Computed values

DSH predicts that KCd<sub>2</sub>InSe<sub>4</sub> in I-42m ((001) in-plane biaxial strain of +2%) has a calculated minimum direct band gap of 1.766 eV.
r2SCAN+D3(BJ) predicts that HfS3 in P21/m (+3% uniaxial strain along [100]) has an atomic volume of 20.8 Å^3/atom.